Computed values

Compound; Symmetry; System; Theory; Remark; Result
β-Ga2O3; C2/m, no. 12; copper at the gallium position, charge -1, spin 1/2, on the Ga site with 6 O at a mean 2.00 Å, about C1 symmetry, nucleus: Cu with 6 O at 1.95 to 2.25 Å, part of the defect and with the most spin; HSE06 hybrid DFT; "transition-metal guests' couplings missed their lab check; much of the isotropic part may be the PAW potential's error; the orbital term is left out, and may be large"; "principal ⁶³Cu hyperfine value (smallest in size) 380 MHz; principal ⁶³Cu hyperfine value (middle in size) -398 MHz; principal ⁶³Cu hyperfine value (largest in size) -649 MHz; core-polarization part of the isotropic ⁶³Cu hyperfine coupling -248 MHz"
reduced-density amorphous InGaZnO4 (ρ = 5.53 g cm⁻³); -; "Ga atom (bonded to 4 O; 3.12 Å from the defect) at interstitial H (charge +1; as a hydroxyl; nearest metals Ga at 2.4 Å, Ga at 2.6 Å, Zn at 2.6 Å, Zn at 2.9 Å and Ga at 3.0 Å)"; HSE06 on r2SCAN geometries; "such values missed their lab check; a learned potential made the glass"; quadrupole coupling C_Q of ⁷¹Ga 15.2 MHz
gas-phase reaction Co(iPr-amd)3 + H2O → Co(OH)(iPr-amd)2 + HiPr-amd; -; iPr-amd: N,N'-diisopropylacetamidinato; transition-state theory on r2SCAN-D4//PBE0-D3(BJ); "not checked against measurements; the program warned about an electronic state; the products need a change of spin; the barrier from the reactants' complex may be much higher"; "log10 of the rate per molecule in s⁻¹ under 100 Pa of the co-reactant (200 °C) -4.8; log10 of the rate per molecule in s⁻¹ under 100 Pa of the co-reactant (300 °C) -3.6; log10 of the rate per molecule in s⁻¹ under 100 Pa of the co-reactant (400 °C) -2.7"
Al3Sc; Pm-3m, no. 221; ruthenium at the aluminum position; DFT (PBEsol); not checked against measurements; "formation energy relative to that of Ru's most stable site (extreme Al-rich limit, where a native defect costs no energy) 0.56 eV; formation energy relative to that of Ru's most stable site (extreme Sc-rich limit, where a native defect costs no energy) 0.00 eV; formation energy relative to that of Ru's most stable site (chemical potentials midway between their two extremes) 0.00 eV"
H-terminated Si0.5Ge0.5(100)-(2×1) with one H per dimer atom; -; etch step (*Ge)2(*SiH)Ge(OH) + H2O(g) → (*Ge)(*SiH)Ge(OH)2 + *GeH (H2O breaking the Ge-Ge back bond), in-plane cell area of 1.22 nm²; HSE06-D3(BJ)//r2SCAN+rVV10 with a ωB97M-V cluster correction; "not checked against measurements; one random arrangement of the alloy"; "adsorption energy before reaction (negative if bound) -0.47 eV; reaction energy (from the separated reactants to the product) 0.38 eV"
cubic AlP; -; silicon in an interstitial position; r2SCAN meta-GGA; "the guest may have taken a host atom's site; this charge state isn't settled"; Bader charge of the Si atom (defect charge +4) 1.99 e
amorphous Si3N4 bearing 4.3 fluorine atoms and 4.3 NH groups per square nanometer; -; "reaction SiMe3(NMe2) → SiMe3* + NMe2* (opening one of the surface's Si-N bonds; SiMe3(NMe2) = (dimethylamino)trimethylsilane), supercell area of 1.16 nm²"; r2SCAN+rVV10; "its edge-sharing tetrahedra may be unusually reactive; one patch of a glass that a learned potential made; the slab has a lower form"; "length of the new Si-N bond in the product (shorter of two) 1.71 Å; length of the new Si-N bond in the product (longer of two) 1.75 Å"
a free-standing (111) film of 5 cation layers cut from monoclinic (P21/c) HfO2; -; 2×1 cell, bare; LDA on r2SCAN+rVV10 geometries; not checked against measurements; "surface energy (mean of both faces) 1.64 J/m²; energy relative to the bulk monoclinic (P21/c) phase 498.7 meV per cation; magnitude of the difference between its faces' vacuum levels 0.00 eV"
bare hexagonal La2O3(0001); -; reaction La(HCOO)3* + 3 H* (on O) → La vacancy holding 3 H + La(HCOO)3(g) at a top La atom (originally bonded to 6 O), 1.20 nm² cell; HSE06-D3(BJ)//r2SCAN+rVV10; not checked against measurements; desorption energy of the etch product 5.22 eV
dissociative attachment process e + AlH2(CF3) → H + AlH(CF3)⁻ in the gas phase; -; -; B2GP-PLYP-D3(BJ)//ωB97X-D3(BJ); not checked against measurements; thermochemical threshold energy at 0 K 1.75 eV
the reaction Ti(N(CH3)2)2(NH2)(Cp)* → Ti(N(CH3)2)2Cp(NH)* + H* on N/Ti-terminated TiN(100); -; -; optB88-vdW//rev-vdW-DF2; the same calculation in rev-vdW-DF2 missed its lab check; activation barrier from the adsorbed reactant 1.20 eV
wurtzite AlN; P63mc; Hf on Al's site next to interstitial N, charge -2, Cs symmetry; HSE06 at r2SCAN's lattice; -; mean distance from N to 3 Al neighbours (for the defect's N, 72-site cell, one k-point) 1.975 Å
amorphous InGaZnO_x (In/Ga/Zn molar ratio 4/1/1); -; O atom (bonded to 4 In at 2.11 to 2.33 Å), defect-free, melt-quenched sample 3; r2SCAN with semicore states; "such values missed their lab check; a learned potential made the glass"; quadrupole coupling C_Q of ¹⁷O -1.79 MHz
the reaction H2O* → OH* + H* on Mo/N-terminated β-Mo2N(001); -; -; optB88-vdW//rev-vdW-DF2; the same calculation in rev-vdW-DF2 missed its lab check; "activation barrier from the adsorbed reactant 0.57 eV; energy of the transition state relative to the gas-phase reactant -0.26 eV"
amorphous In-Ga-Zn oxide (In:Ga:Zn = 5:1:6); -; "In atom (bonded to 6 O; 3.52 Å from the defect) at interstitial H (charge -1; as H on metal; nearest metals In at 1.9 Å, Zn at 1.9 Å, Zn at 3.0 Å, In at 3.1 Å and In at 3.3 Å)"; r2SCAN meta-GGA; "such values missed their lab check, which had only other elements; a learned potential made the glass; usually not the lowest form at this charge; the sign means little, as η is near 1"; "quadrupole coupling C_Q of ¹¹⁵In 145 MHz; field-gradient asymmetry η 0.90"
HfO2:Y,Ce (P21/c monoclinic), Y on 6.25% and Ce on 3.12% of cation sites, compensating vacancies on 1.56% of O sites; -; zero stress, one Hf29Y2CeO63 special quasirandom structure (SQS); DFT-LDA; not checked against measurements; energy relative to the polar Pca21 phase -27.2 meV per formula unit
clean Si(100)-p(2×2) with buckled dimers; -; "C atom (bonded to O and Co; one of 2 alike) of intact adsorbed CoCp(CO)2, θ = 0.85 nm⁻²"; HSE06 ΔSCF on r2SCAN+rVV10 geometries; "not checked against measurements; partly dissociated, with a bond stretched by over 18%; less sure, as electrons probably drifted into a level that the hole pulls down"; core-level C 1s binding-energy shift (relative to C bonded to O and Co in gaseous CoCp(CO)2) -0.55 eV
polar Pca2₁ phase of HfO2 with 6.25 cat.% Ca and compensating vacancies on 3.12% of O sites; -; coherently strained (001) film, +2% biaxial, disorder represented by one Hf30Ca2O62 quasirandom cell, single ferroelectric domain, 1-axis long, 3-axis parallel to the fluorite-referenced polarization; DFT-LDA; not checked against measurements; "piezoelectric constant e33 -1.76 C/m²; piezoelectric constant e31 -1.84 C/m²; piezoelectric constant e32 -1.55 C/m²; piezoelectric constant e15 -0.39 C/m²; piezoelectric constant e24 0.44 C/m²"
a free-standing (011) film of 8 cation layers cut from polar orthorhombic (Pca21) Hf0.5Zr0.5O2; -; polar axis c, Hf and Zr in alternate planes, with 3 × (O replaced by 2 F) on each face per 37 Å² cell; r2SCAN on r2SCAN+rVV10 geometries; "not checked against measurements; includes the effect of the field from its faces' net charge"; "excess energy per surface area (mean of both faces, relative to the crystal and free HF and H2O at 0 K) -0.848 J/m²; energy relative to the bulk monoclinic (P21/c) phase and free HF and H2O at 0 K -193.5 meV per cation"
monolayer GeS in the SnS structure; -; under +2% biaxial strain, relaxed from a polar initial structure; r2SCAN meta-GGA; not checked against measurements; "lattice constant along the armchair axis 4.784 Å; lattice constant along the zigzag axis 3.606 Å; thickness between its outer atomic planes 2.59 Å; polar displacement of the metals along the armchair axis 0.798 Å; in-plane 2D polarization 544 pC/m; effective charge of a metal atom over its polar displacement 3.7 e"
non-crystalline SiO2 carrying 4.1 OH per nm² of surface; -; "surface O atom (bonded to Si, and to Si of the adsorbate; 0.4 Å below the adsorbate-free surface's top heavy atom) beside the adsorbed product of the step O-SiH(NMe2)2* → O-SiH(NMeCH2)* + HNMe2 (earlier: SiH(NMe2)3 binds at O-H and loses NMe2 as HNMe2), θ = 0.69 nm⁻²"; r2SCAN+rVV10; "one small patch, and a learned potential made the glass; the surface is metastable, as it has a lower form; the product may have lower forms"; "bond length O-Si 1.62 Å; bond length O-Si (to the adsorbate) 1.61 Å"
bare W(110) vs. amorphous Si3N4, NH2 and NH densities 4.3 and 4.3 nm⁻²; -; "initial uptake of HfCl4 after the inhibitor butyltrihydroxysilane (100 Pa; a layer with a one-molecule gap in each cell wherever it stays), p_precursor = 10 Pa"; transition-state theory on rev-vdW-DF2//r2SCAN+rVV10 (no better than guessing on published processes); "this method missed its lab check on sticking probabilities; first steps on ideal surfaces, not a film's selectivity; one patch of a glass that a learned potential made; the slab has a lower form; this approach missed its lab check on selectivity; uptake on Si3N4 may be too high; uptake on W(110) is rough"; "log10 of the uptake rate on W(110) over that on Si3N4 (150 °C) -10.2; log10 of the uptake rate on W(110) over that on Si3N4 (250 °C) -9.2; log10 of the uptake rate on W(110) over that on Si3N4 (350 °C) -8.5"
reaction Al(CH3)(Cp)* → Al(Cp)* + CH3* on Al/Ni-terminated NiAl(110); -; -; harmonic transition-state theory on RPBE//rev-vdW-DF2; -; "log10 of the forward rate constant in s⁻¹ (200 °C) 8.8; log10 of the forward rate constant in s⁻¹ (300 °C) 9.3; log10 of the forward rate constant in s⁻¹ (400 °C) 9.7; log10 of the backward rate constant in s⁻¹ (300 °C, per site at unit coverages) 8.8"
gas-phase dissociative ionization e⁻ + NiCl2(NCMe) → NiCl2⁺ + MeCN + 2 e⁻; -; NCMe: acetonitrile; ωB97M-V//ωB97X-D3(BJ); "not checked against measurements; a ground state's spin is unsure; spin-contaminated"; thermochemical threshold energy at 0 K 12.29 eV